Q: What does DFT-r2SCAN give for $\mathrm{Y_{In}}$ (q = 0) in orthorhombic Y$_5$InAl$_2$ (Fmmm, no. 69) (32-atom simulation cell)?
A: The density of states within about 0.4 eV of the Fermi energy is 1.076 states/eV per atom.

Task: estimate the DFT-r2SCAN result for a neutral Ni-on-B antisite in CaLaPt2Ni6B2 (P6/mmm) (36-atom cell) (remark: doubtful: the average over energy may be far from the value at the Fermi level itself, and can even change the other way).
Answer: density of states within about 0.4 eV of the Fermi energy 0.631 states/eV per atom

Q: What does mBEEF give for $\mathrm{Bi_{V}}$ in trigonal CV$_2$ (P$\bar{3}$m1, no. 164) (8.33% Bi doping)?
A: The density of states within about 0.4 eV of the Fermi energy is 0.526 states/eV per atom.

Task: estimate the DFT-PBEsol result for $\mathrm{H_{i}}$ (q = 0) in cubic NbCo$_4$Au (F$\bar{4}$3m, no. 216) (24-atom simulation cell).
Answer: density of states within about 0.4 eV of the Fermi energy 1.276 states/eV per atom, spin polarization ratio near the Fermi energy -48.90 %, net spin magnetization integrated over the cell 11.04 Bohr magnetons and maximum atom-resolved spin moment 0.959 Bohr magnetons

Task: estimate the r2SCAN-L result for a neutral Pb interstitial in RuCoPbO6 (P312) (27-atom cell).
Answer: density of states within about 0.4 eV of the Fermi energy 0.366 states/eV per atom, spin polarization ratio near the Fermi energy 1.11 %, net spin magnetization integrated over the cell 5.335 Bohr magnetons and maximum atom-resolved spin moment 1.255 Bohr magnetons

Task: estimate the BEEF-vdW result for $\mathrm{Te_{Se}}$ (3-fold site) in rhombohedral LaZr$_4$Se$_8$ (R$\bar{3}$m, no. 166) (sublattice concentration 1/16).
Answer: density of states within about 0.4 eV of the Fermi energy 0.464 states/eV per atom

Task: estimate the DFT-HSE06 result for tetragonal Zr$_2$TiC$_3$ (I4/mmm, no. 139).
Answer: density of states within about 0.4 eV of the Fermi energy 0.102 states/eV per atom

Q: What does DFT (LDA) give for $\mathrm{Sn_{Al}}$ (site 2 of 4) in monoclinic BaCa$_3$Al$_8$ (Cm, no. 8) (sublattice concentration 1/24)?
A: The density of states within about 0.4 eV of the Fermi energy is 0.516 states/eV per atom.

Q: What does DFT-r2SCAN give for $\mathrm{Sb_{Nb}}$ in cubic Nb$_3$Rh (Pm$\bar{3}$n, no. 223) (sublattice concentration 1/24)?
A: The density of states within about 0.4 eV of the Fermi energy is 0.799 states/eV per atom.

Q: What does AM05 give for Sn substituting for In in PdCu4In (F-43m) (1 in 4)?
A: The density of states within about 0.4 eV of the Fermi energy is 0.370 states/eV per atom.

Q: What does r2SCAN+D3(BJ) give for triclinic TaMo$_3$Se$_7$Cl (P1, no. 1) (intermediate pair configuration)?
A: The density of states within about 0.4 eV of the Fermi energy is 0.469 states/eV per atom.

Q: What does DFT-r2SCAN give for a neutral Ag-on-Si antisite (site 2 of 2) in La2AgSi3 (Fmmm) (24-atom cell)?
A: The density of states within about 0.4 eV of the Fermi energy is 0.459 states/eV per atom.

Task: estimate the r2SCAN+rVV10 result for a neutral Hf-on-Al antisite (next to 3 Al, 8 Co and 3 Hf) in HfCo3Al2 (P-3m1) (36-atom cell).
Answer: density of states within about 0.4 eV of the Fermi energy 0.402 states/eV per atom, spin polarization ratio near the Fermi energy 46.92 %, net spin magnetization integrated over the cell 7.299 Bohr magnetons and maximum atom-resolved spin moment 0.906 Bohr magnetons

Task: estimate the DFT-HSE06 result for $\mathrm{V_{Nb}}$ (q = 0) (site 2 of 3) in rhombohedral ZrNb$_3$C$_3$ (R3m, no. 160) (28-atom simulation cell).
Answer: density of states within about 0.4 eV of the Fermi energy 0.393 states/eV per atom

Q: What does DFT-PBEsol give for $\mathrm{Al_{Sn}}$ (site 2 of 3) in orthorhombic La$_2$IrSn$_8$ (Cmmm, no. 65) (sublattice concentration 1/24)?
A: The density of states within about 0.4 eV of the Fermi energy is 0.407 states/eV per atom.

Task: estimate the OFR2 result for tetragonal PdAuSn$_4$ (P4/mmm, no. 123).
Answer: density of states within about 0.4 eV of the Fermi energy 0.418 states/eV per atom

Q: What does vdW-DF-cx give for hexagonal Fe$_6$AlGe (P$\bar{6}$m2, no. 187)?
A: The density of states within about 0.4 eV of the Fermi energy is 0.785 states/eV per atom, the spin polarization ratio near the Fermi energy is -26.62 % and the maximum atom-resolved spin moment is 2.226 Bohr magnetons.

Task: estimate the N12 result for $\mathrm{Sn_{In}}$ in orthorhombic Sr$_8$MgIn$_2$ (Immm, no. 71) (sublattice concentration 1/6).
Answer: density of states within about 0.4 eV of the Fermi energy 0.912 states/eV per atom

Q: What does HISS give for $\mathrm{Pb_{Ti}}$ (site 3 of 3) in rhombohedral Zr$_2$Ti$_5$N$_7$ (R$\bar{3}$m, no. 166) (20% Pb doping)?
A: The density of states within about 0.4 eV of the Fermi energy is 0.179 states/eV per atom.

Task: estimate the vdW-DF3-opt1 result for Sr4Cu3Ga (Pmm2).
Answer: density of states within about 0.4 eV of the Fermi energy 0.677 states/eV per atom

Task: estimate the r2SCAN+rVV10 result for $\mathrm{Sb_{Al}}$ (site 1 of 3) in orthorhombic MnAl$_6$ (Cmcm, no. 63) (sublattice concentration 1/24).
Answer: density of states within about 0.4 eV of the Fermi energy 0.282 states/eV per atom

Task: estimate the LAK result for tetragonal SrRhSn (P4/nmm, no. 129).
Answer: density of states within about 0.4 eV of the Fermi energy 0.677 states/eV per atom

Task: estimate the DFT-HSE06 result for $\mathrm{V_{Sb}}$ (q = 0) (site 1 of 6) in rhombohedral Ga$_6$AlAsSb$_6$ (R3m, no. 160) (42-atom simulation cell).
Answer: density of states within about 0.4 eV of the Fermi energy 0.102 states/eV per atom

Task: estimate the SOGGA result for Sc substituting for Zr in Hf4ZrCu (P4/mmm) (1 in 4).
Answer: density of states within about 0.4 eV of the Fermi energy 1.070 states/eV per atom